compound & space group & system & method & remark & result \\
\hline
trigonal Pt2Al3 & P-3m1 & titanium dopant on a platinum site (Ti_Pt), site fraction 1/18 & HSE06 & - & density of states within about 0.4 eV of the Fermi level 0.228 states/eV per atom \\
monoclinic FeIrPt6 & C2/m & aluminum dopant on an iron site (Al_Fe), site fraction 1/4 & r2SCAN & - & density of states within about 0.4 eV of the Fermi level 0.737 states/eV per atom; spin polarisation near the Fermi level 2.58 %; net spin moment of the cell 15 μB; largest spin moment on one atom 3.575 μB \\
tetragonal Nb6VPd & I4/mmm & platinum dopant on a palladium site (Pt_Pd), site fraction 1/4 & HSE06 & - & density of states within about 0.4 eV of the Fermi level 0.762 states/eV per atom \\
tetragonal Mn2FeCoN4 & I-4 & copper dopant on a cobalt site (Cu_Co), site fraction 1/4 & HSE06 & - & density of states within about 0.4 eV of the Fermi level 0.287 states/eV per atom \\
Y4PdGa12 & Im-3m & - & r2SCAN & - & density of states within about 0.4 eV of the Fermi level 0.249 states/eV per atom \\
tetragonal Mg14YSc & P4/mmm & neutral yttrium antisite on the scandium site (Y_Sc), 64-atom supercell & EV93 & - & density of states within about 0.4 eV of the Fermi level 0.504 states/eV per atom \\
Y6ZnTe2 & P-62m & Se substituting for Te, 1 in 6 & r2SCAN & - & density of states within about 0.4 eV of the Fermi level 1.167 states/eV per atom \\
Hf2GaC & R3m & neutral Ga-on-C antisite, 28-atom cell & PBEsol & - & density of states within about 0.4 eV of the Fermi level 0.429 states/eV per atom \\
tetragonal Ba8Bi5Se & I-4 & neutral barium vacancy (V_Ba) (9-fold site), 28-atom supercell & HSE12s & - & density of states within about 0.4 eV of the Fermi level 0.641 states/eV per atom \\
rhombohedral Co5Pt2Pd & R3m & nickel dopant on a platinum site (Ni_Pt) (site 1 of 2), x_Ni = 25% & rMS-RPBEl & - & density of states within about 0.4 eV of the Fermi level 0.971 states/eV per atom; spin polarisation near the Fermi level -66.77 %; net spin moment of the cell 20.67 μB; largest spin moment on one atom 1.985 μB \\
trigonal Yb3Si5 & P31m & germanium dopant on a silicon site (Ge_Si) (3-fold site), site fraction 1/15 & PBEsol & doubtful & density of states within about 0.4 eV of the Fermi level 3.125 states/eV per atom \\
trigonal In5BN3P3 & P3m1 & - & LDA & - & density of states within about 0.4 eV of the Fermi level 0.101 states/eV per atom \\
trigonal SrCu2SnSb2 & P-3m1 & neutral copper vacancy (V_Cu), 24-atom supercell & r2SCAN+SOC & - & density of states within about 0.4 eV of the Fermi level 0.228 states/eV per atom \\
Pd2Au5Zn & Pbam & - & MS-PBEl & - & density of states within about 0.4 eV of the Fermi level 0.292 states/eV per atom \\
tetragonal LaMn2BSi2 & P4/mmm & - & HSE06 & - & density of states within about 0.4 eV of the Fermi level 0.229 states/eV per atom \\
orthorhombic FeAl6 & Cmcm & scandium dopant on an aluminum site (Sc_Al) (site 2 of 3), site fraction 1/24 & vdW-DF3-opt1 & - & density of states within about 0.4 eV of the Fermi level 0.350 states/eV per atom \\